DFT results

r²SCAN predicts that EuZnAsF [No. 129] has an E_form of -2.1 eV atom⁻¹.